The reaction [C2H3O2]* + Ru(PhEt)(Et-chd) → [C2H3O2]Ru(PhEt)* + Et-chd (Ru(PhEt)(Et-chd) = (1-ethyl-1,4-cyclohexadiene)(ethylbenzene)ruthenium) at a full inhibitor layer of acetic acid (bound by AcOH + OH* → C2H3O2* + H2O; 0.7 per nm²) on methylated amorphous SiO2 (a model of SiOCH), with 2.8 Si-CH3 and 1.4 OH per nm² (1.45 nm² cell, gas at 10 Pa) was studied in transition-state theory on optB88-vdW//r²SCAN+rVV10 (remark: not checked against measurements; crowded by its periodic images; no saddle was found; one patch of a glass that a learned potential made; the products lie above the transition state; the slab may have a lower form; with estimated vibrations), where its base-10 logarithm of the per-site net rate in s⁻¹ at 150 °C, assuming no competing reactions equals -29.8, its base-10 logarithm of the per-site net rate in s⁻¹ at 250 °C, assuming no competing reactions equals -24.1 and its base-10 logarithm of the per-site net rate in s⁻¹ at 350 °C, assuming no competing reactions equals -20.2. Within PBE0-D3(BJ) on r²SCAN+rVV10 geometries, the reaction Si-N + HF → Si-F + H-N of one molecule with one Si-N bond in amorphous Si52N56H16 (a model of Si-rich SiN:H at 13 at.% H concentration) (one 1.75 Å Si–N linkage selected for low TS energy, attack at the Si center bearing 3 N and 1 Si, leaving N bridging 3 Si at 113° and 116° to the linkage) (remark: not checked against measurements; the glass is a bond-switching model) is found to have an initial-state energy (molecule next to the bond) referenced to the free gas and the bare glass of -0.69 eV.